Simulation summary

We ran DFT (PBEsol) on tetragonal PbZn2HgS4 [No. 121] and found that its hole mass (harmonic mean over directions) is 0.993 m_e and its highest zone-centre vibration of the computed cell is 290.8 cm⁻¹. We ran r2SCAN meta-GGA on monoclinic Li4Zn4AsP3 [No. 8] and found that its hole mass (harmonic mean over directions) is 0.245 m_e, its highest zone-centre vibration of the computed cell is 354.4 cm⁻¹ and its energy of mixing from LiZnAs and LiZnP in the P63mc structure is 3.130 meV/atom. We ran r2SCAN meta-GGA on rhombohedral RbBaSrO6Br [No. 160] (remark: doubtful) and found that its hole mass (harmonic mean over directions) is 2.746 m_e. When rhombohedral BAl6P6As [No. 160] is calculated with r2SCAN meta-GGA, the hole mass (harmonic mean over directions) is 0.399 m_e. When monoclinic Pb2Sn2Se2STe [No. 8] is calculated with r2SCAN meta-GGA (remark: doubtful), the hole mass (harmonic mean over directions) is 0.144 m_e. When orthorhombic SrSeS [No. 63] is calculated with vdW-DF3-opt1, the hole mass (harmonic mean over directions) is 0.530 m_e. When tetragonal NaCa2PO [No. 123] is calculated with mBJ, the hole mass (harmonic mean over directions) is 0.376 m_e. We ran r2SCAN meta-GGA on tetragonal ScTaO4 (scandium tantalate) [No. 119] and found that its hole mass (harmonic mean over directions) is 1.848 m_e. When monoclinic Cs2LaBiS4 [No. 10] is calculated with r2SCAN meta-GGA, the hole mass (harmonic mean over directions) is 0.628 m_e. When triclinic ZnIn3AsS4 [No. 1] is calculated with DFT (PBEsol), the hole mass (harmonic mean over directions) is 0.375 m_e, the shear modulus (Hill average) is 18.51 GPa, the Young's modulus (Hill average) is 46.13 GPa, the Poisson's ratio (Hill average) is 0.246 and the longitudinal speed of sound in a polycrystal is 3.485 km/s. When rhombohedral CdY2PbO6 [No. 146] is calculated with DFT-LDA, the hole mass (harmonic mean over directions) is 1.780 m_e. We ran r²SCAN+D3(BJ) on trigonal BaRhO6I [No. 149] and found that its hole mass (harmonic mean over directions) is 4.050 m_e. When rhombohedral Sr2BiTaO6 [No. 148] is calculated with r2SCAN meta-GGA, the hole mass (harmonic mean over directions) is 0.475 m_e and the highest zone-centre vibration of the computed cell is 768.8 cm⁻¹. When monoclinic Ca2HfZrO6 [No. 12] is calculated with DFT (PBEsol), the hole mass (harmonic mean over directions) is 0.925 m_e, the shear modulus (Hill average) is 70.83 GPa, the Young's modulus (Hill average) is 183.1 GPa, the highest zone-centre vibration of the computed cell is 719.8 cm⁻¹, the energy of mixing from CaZrO3 and CaHfO3 in the Cmcm structure is 0.246 meV/atom and the Poisson's ratio (Hill average) is 0.292. We ran r2SCAN meta-GGA on monoclinic CdZn3SeTe2S [No. 6] and found that its hole mass (harmonic mean over directions) is 0.248 m_e, its highest zone-centre vibration of the computed cell is 270.5 cm⁻¹ and its energy of mixing from CdZn3SeTe3 and CdZn3SeS3 in the Amm2 structure is 24.50 meV/atom. We ran r2SCAN meta-GGA on rhombohedral SrPbF4 [No. 166] and found that its hole mass (harmonic mean over directions) is 4.573 m_e.